Compound	Symmetry	Case	Method	Remark	Result
elemental silicon	-	(O_i–In_Si) defect complex, charge 0, spin 1/2, about Cs symmetry, nucleus: In with 4 Si at 2.51 to 2.65 Å, part of the defect, 2.65 Å from the atom with the most spin	DFT-HSE06	-	Voronoi spin population of the atom 0.145 electrons; local p-channel spin population (PAW-sphere projection) 0.170 electrons; d-orbital spin population in the atom's PAW sphere 0.028 electrons
4H-carborundum	-	(Vac_Si–Vac_C) defect complex, 4H polytype, charge -1, spin 1/2, on the quasi-cubic site of C and the quasi-cubic site of Si, about Cs symmetry, nucleus: Si with 4 C at 1.82 to 1.90 Å, 1.82 Å from the atom with the most spin, mean of 2 alike	r2SCAN on HSE06 geometries	-	Voronoi spin population of the atom 0.004 electrons
alpha-aluminum(III) oxide	R-3c	(Vac_Al–Si_Al) defect complex, charge +1, spin 3/2, about C3 symmetry, nucleus: Si with 6 O at 1.77 to 1.87 Å, part of the defect, 3.8 Å from the atom with the most spin	DFT-HSE06	the ground state is unsure	Voronoi spin population of the atom 0.000 electrons
zinc-blende Si0.5Ge0.5	F-43m	(Vac_Si–B_Si) defect complex, an ordered alloy, charge 0, spin 1/2, about Cs symmetry, nucleus: Si with 4 Ge at 2.40 to 2.41 Å, 2.41 Å from the atom with the most spin, mean of 2 alike	DD-PBE0 on HSE06 geometries	-	Voronoi spin population of the atom 0.045 electrons
α-quartz silicon(IV) oxide	P3_221	(F_i–P_Si) defect complex, charge +1, spin 1/2, about C1 symmetry, nucleus: F with 1 Si at 1.64 Å, part of the defect, 3.49 Å from the atom with the most spin	DFT-HSE06	HSE06, which gave the structure, may spread the hole too far	Voronoi spin population of the atom 0.006 electrons; local p-channel spin population (PAW-sphere projection) 0.006 electrons
hafnon (hafnium(IV) silicate)	-	(H_i–Vac_Hf) defect complex, charge 0, spin 1/2, about C1 symmetry, nucleus: Si with 4 O at 1.60 to 1.70 Å, 1.7 Å from the atom with the most spin	r2SCAN on HSE06 geometries	this charge is never the stable one	Voronoi spin population of the atom -0.010 electrons
m-hafnium(IV) oxide	-	point defect Co_i, charge +1, spin 1, about Ci symmetry, nucleus: Hf with 7 O at 2.08 to 2.26 Å and 1 Co at 2.48 Å, 2.48 Å from the atom with the most spin, mean of 2 alike	r2SCAN on HSE06 geometries	-	Voronoi spin population of the atom -0.023 electrons
m-zirconium(IV) oxide	-	(Vac_O–Cl_O) defect complex, charge -2, spin 1/2, on the O site with 4 Zr at a mean 2.21 Å and the O site with 3 Zr at a mean 2.09 Å, about C1 symmetry, nucleus: Zr with 7 O at 2.05 to 2.40 Å, 5.65 Å from the atom with the most spin	DFT-HSE06	-	Voronoi spin population of the atom -0.017 electrons; d-orbital spin population in the atom's PAW sphere -0.014 electrons
gallium monophosphide	-	point defect Vac_P, charge 0, spin 1/2, about Cs symmetry, nucleus: P with 4 Ga at 2.35 to 2.38 Å, 4.57 Å from the atom with the most spin, mean of 2 alike	DFT-HSE06	this charge is never the stable one	Voronoi spin population of the atom 0.038 electrons; s-orbital spin population in the atom's PAW sphere 0.005 electrons; local p-channel spin population (PAW-sphere projection) 0.018 electrons; d-orbital spin population in the atom's PAW sphere 0.001 electrons
β-trisilicon tetranitride	P6_3/m	(H_i–B_Si) defect complex, charge -1, spin 1/2, about C1 symmetry, nucleus: Si with 4 N at 1.73 to 1.74 Å, 2.79 Å from the atom with the most spin	DD-PBE0 on HSE06 geometries	this charge is never the stable one	Voronoi spin population of the atom -0.001 electrons
sinoite (disilicon dinitride oxide)	-	point defect N_O, charge 0, spin 1/2, about Cs symmetry, nucleus: Si with 4 N at 1.70 to 1.72 Å, 1.7 Å from the atom with the most spin, mean of 2 alike	DD-PBE0 on HSE06 geometries	-	Voronoi spin population of the atom 0.002 electrons